Simulation summary

H interstitial defect in a low-density amorphous InGaZnO4 network (5.53 g cm⁻³), Fermi level at the conduction band edge, relative to ½H2; HISS (remark: a learned potential made the glass; not checked against measurements); formation energy standard deviation among defect sites, charge +1: 0.29 eV; width (standard deviation) of the distribution of formation energies over sites for charge -1 (hydride centers only at -1): 0.34 eV